Simulation summary

[ωB97M-V//ωB97X-D3(BJ)] gas-phase silylation reaction MoO2I2 + Si2Cl6 → MoO2(SiCl3)I + SiCl3I: quantum tunnelling correction factor at 100 °C from the Eckart model for the highest transition state = 1, quantum tunnelling correction factor at 200 °C from the Eckart model for the highest transition state = 1, quantum tunnelling correction factor at 300 °C from the Eckart model for the highest transition state = 1, quantum tunnelling correction factor at 400 °C from the Eckart model for the highest transition state = 1